Simulation summary

Crystal  Functional  net magnetic moment μ [μB per atom]
spinel SnGe2N4  DFT-r2SCAN  0.0